Simulation summary

## ordered Ga0.4Al0.6Sb (Cm)
r²SCAN results
min. internuclear distance: 2.654 angstrom